First-principles data

We ran DFT-HSE06 on Se substituting for P in Y8As4P3S (R-3m) (1 in 6) and found that its DOS near EF (about ±0.4 eV) is 0.171 states/eV per atom. When a (110) film of K2CuO2 (about 11 Å thick (on the ordered crystal's own axes), with Ni for the outermost Cu) is calculated with DFT-r2SCAN, the magnetic moment is 0.30 Bohr magnetons per atom. We ran DFT-r2SCAN on triclinic CdPd2 (P-1) and found that its a-axis lattice constant is 4.176 angstrom, its cell parameter along the b axis is 4.750 angstrom, its lattice constant c is 5.597 angstrom, its ρ is 11.08 g/cc, its mean nearest-neighbor separation is 2.766 angstrom and its mean nearest-neighbour (NN) distance of cadmium for a coordination number of 12 is 2.860 angstrom. We ran DFT-PBEsol on tetragonal ordered CsZn0.75Cd0.25As (I-42m) and found that its shear modulus (VRH average) is 14.39 GPa, its E_VRH is 34.69 GPa, its ω_max(Γ) of the simulation cell is 192.8 cm-1, its alloy formation enthalpy from the P4/nmm parent compounds CsCdAs and CsZnAs is 9.758 meV atom⁻¹, its Hill-averaged Poisson ratio is 0.205 and its polycrystalline longitudinal sound velocity is 2.641 km/s. When a neutral P-on-Ga antisite (site 5 of 6) in Ga6AlP6As (R3m) (42-atom cell) is calculated with DFT-r2SCAN, the average outward relaxation of the first-neighbor shell around the defect is 0.053 angstrom and the largest displacement of a host atom is 0.086 angstrom. When the (010) surface of Co3PdNi6 (P21/m) (7.0 Å film) is calculated with DFT-HSE06, the magnetic moment is 1.15 Bohr magnetons per atom. We ran DFT-r2SCAN on the O_i[0] defect in monoclinic Ag2CaCu9 (C2/m) (cell size N_atoms = 36) and found that its DOS near EF (about ±0.4 eV) is 0.293 states/eV per atom. When Al substituting for Fe in cubic BaFeO3 (Pm-3m) (1 in 7) is calculated with DFT-r2SCAN, the a-axis lattice constant is 3.940 angstrom, the doped-site bond distance d_avg, averaged over the 6 nearest neighbours is 1.992 angstrom and the relative change in volume per atom is 0.091 %. We ran DFT-r2SCAN on tetragonal Al3Nb5 (I4/mcm) and found that its DOS near EF (about ±0.4 eV) is 0.682 states/eV per atom. When a (001)-oriented film of MoRu6 (~12 Å slab cut parallel to the {210} planes of the cubic parent structure) is calculated with N12, the DOS near EF (about ±0.2 eV) is 1.202 states/eV per atom. We ran DFT-r2SCAN on the (100) surface of orthorhombic B2Ru (18.5 Å thick film) and found that its mean nearest-neighbor separation is 1.912 angstrom, its height difference between the highest and lowest nuclei in the film is 17.06 angstrom and its min. internuclear distance is 1.708 angstrom. When the (110) surface of tetragonal Au2Y3Zn (P4/mmm) (5.0 Å thick film) is calculated with MGGAC, the electron work function is 3.48 eV. We ran HSE06+D3 on monoclinic As2Ge3Sb (C2/m) and found that its mean nearest-neighbour (NN) distance of antimony for a coordination number of 3 is 2.629 angstrom. When the P_O defect (next to 1 Ge) in hexagonal Bi2Ge3O9 (P63/m) (substitution level 1/18) is calculated with DFT-r2SCAN, the a-axis lattice constant is 7.119 angstrom, the lattice constant c is 10.19 angstrom, the mean shortest interatomic distance from the doping site is 2.249 angstrom and the relative change in volume per atom is 5.653 %. We ran PET-OMat-S (machine-learned potential) on Fe substituting for Ru in RuCo2Ni (P-6m2) (1 in 9) and found that its substitutional energy is -0.44 eV. When the V_Zr[0] defect (next to 3 C and 3 N) in monoclinic C2Hf2N3Zr3 (Cm) (30-atom supercell, elemental reference states) is calculated with DFT-HSE06 (remark: doubtful: it includes the strain energy of another functional's geometry), the defect formation energy is 5.78 eV. When the V_Au[0] defect in tetragonal AuCu2InS4 (I-42m) (cell size N_atoms = 32) is calculated with DFT-r2SCAN, the average outward relaxation of the first-neighbor shell around the defect is -0.116 angstrom and the largest displacement of a host atom is 0.116 angstrom. We ran PET-MAD-S 1.6+D3(BJ) (machine-learned potential) on Ga substituting for Al in MgAl2Se4 (P-42m) (1 in 8) and found that its substitutional energy is 0.78 eV. We ran vdW-DF on the (010) surface of orthorhombic Al3CuGe2Sc2Y (Amm2) (5.9 Å thick film) and found that its electron work function is 3.22 eV. We ran DFT-r2SCAN on the Co_Ni defect in orthorhombic Hf2Ni4Si4Ti (Immm) (substitution level 1/12) and found that its substitutional energy is 0.31 eV. We ran DFT-PBEsol on a neutral B interstitial in Fe3C (P6322) (24-atom cell, from the pure elements) and found that its defect formation energy is 0.83 eV. When InCrGaF6 (C2) is calculated with DFT-HSE06, the calculated largest spacing between adjacent energy levels near the Fermi level is 3.583 eV, the calculated energy gap between occupied and unoccupied states is 3.583 eV and the largest on-site spin moment is 3.362 μ_B. When tetragonal Al4Ca2IrPt3 (P-4m2) is calculated with DFT-PBEsol, the DOS near EF (about ±0.4 eV) is 0.420 states/eV per atom. We ran DFT-PBEsol on a (110)-oriented film of AuLa3Rh (slab thickness of about 12 Å, indexed in the ordered cell, La atoms nearest the surface replaced with Y) and found that its DOS near EF (about ±0.2 eV) is 1.081 states/eV per atom. When a sheet of RhPCl2 (P3m1) (3 layers) is calculated with r2SCAN+D3(BJ) (remark: doubtful), the electron affinity (EA) is 6.87 eV. We ran HISS on the (010) surface of orthorhombic Ag6Au2Sb (Immm) (4.3 Å thick film) and found that its DOS near EF (about ±0.2 eV) is 0.289 states/eV per atom. We ran DFT-HSE06 on the (11-20) surface of trigonal Br6GeTlY (P312) (3.6 Å thick film) (remark: doubtful: the cell's symmetry or starting geometry may have kept it from a lower structure) and found that its IP is 7.11 eV. We ran DFT-r2SCAN on the Cu_Rh defect (8-fold site) in rhombohedral GaRh4Sc3 (R-3m) (substitution level 1/16) and found that its substitutional energy is 1.87 eV. When triclinic ordered Sr2Si0.25Ge0.75O4 (P1) is calculated with DFT-PBEsol, the average electron effective mass is 0.41 mₑ. We ran DFT-r2SCAN on the Zn_Ir defect in CsCl-type AlIr (substitution level 1/16) and found that its DOS near EF (about ±0.4 eV) is 0.203 states/eV per atom. We ran DFT-r2SCAN on the (110) surface of HfTiCu (I4mm) (4.3 Å film) and found that its mean nearest-neighbor separation is 2.491 angstrom, its height difference between the highest and lowest nuclei in the film is 2.130 angstrom and its min. internuclear distance is 2.443 angstrom. We ran MGGAC on a (100)-oriented film of NiSeSi (ca. 8 Å thick, outermost selenium exchanged for sulfur) and found that its electron affinity (EA) is 4.82 eV.